DFT results

We ran PBEsol+DMFT on a Ga_Ge center in MnLaGe (P4/nmm, #129) (1 out of 8) and found that its largest lasting moment of a d shell in the paramagnet is 3.574 μB and its largest instantaneous moment of a d shell is 3.722 μB.
When the (100) face of ordered GaP0.8Sb0.2 (I-4, #82) (4.4 Å slab) is calculated with r2SCAN meta-GGA, the work function is 4.72 eV.
When Zn4Ba8N4SbAs2P (Cm, #8) is calculated with HSE06 hybrid DFT, the energy of mixing from Ba4Zn2N2AsP and Ba4Zn2N2SbAs in the Pm structure is 0.293 meV/atom.
We ran r²SCAN+SOC on a Bi_Te⁰ center (next to 1 Bi and 5 In) in BiIn3Te4 (I4/mmm, #139) (32-atom supercell) and found that its density of states within about 0.4 eV of the Fermi level is 0.430 states/eV per atom.
When an Al_Zn center (next to 9 Ni and 3 Zn) in Zn4Ni3 (P6_3/m, #176) (1 out of 16) is calculated with r²SCAN+SOC (remark: doubtful: it includes the strain energy of another functional's geometry), the substitution energy is -0.94 eV.
When a neutral Al vacancy in MoCo2Al (P4/mmm) (32-atom cell, from the pure elements) is calculated with GAM (remark: doubtful: it includes the strain energy of another functional's geometry), the formation energy is 4.07 eV.
We ran r2SCAN meta-GGA on InGa3P3Sb (P3m1) and found that its lattice constant a is 4.048 Å and its lattice constant c is 13.36 Å.
When the (010) face of ZnCu2SiS3Te (Cm, #8) (3.8 Å slab) is calculated with DFT-LDA (remark: doubtful: it includes the strain energy of another functional's geometry), the surface energy is 0.70 J/m².
We ran DFT (PBEsol) on a v_Al⁰ center in AlPt2TiSr (I-4m2, #119) (25-atom supercell) and found that its density of states within about 0.4 eV of the Fermi level is 0.885 states/eV per atom.
When Y3ScGe8 (C222) is calculated with MACE-MPA-0 (machine-learned potential), the volume is 21.4 Å³ per atom.
We ran r2SCAN meta-GGA on the (100) face of K2S3 (Cmc2_1, #36) (14.3 Å slab) and found that its surface energy is 0.29 J/m².
When a v_Cu⁰ center (6-fold site) in Cu2Au (P6_3/mmc, #194) (36-atom supercell) is calculated with r²SCAN+SOC, the density of states within about 0.4 eV of the Fermi level is 0.306 states/eV per atom.
When a free-standing 2D crystal of TaZrHfS6 is calculated with DFT (PBEsol), the work function is 5.25 eV.
We ran OFR2 on ordered Hf0.375Zr0.5Ti0.125N (P3m1, #156) (remark: doubtful: it includes the strain energy of another functional's geometry) and found that its formation energy is -1.93 eV per atom.
When a Si_C center (site 2 of 2) in Zr5C4N (C2/m, #12) (1 out of 12) is calculated with DFT (PBEsol), the substitution energy is 2.40 eV.
We ran optPBE-vdW on the (110) face of Cu5Au4Ni (P4/mmm, #123) (8.2 Å slab) (remark: doubtful: it includes the strain energy of another functional's geometry) and found that its surface energy is 1.26 J/m².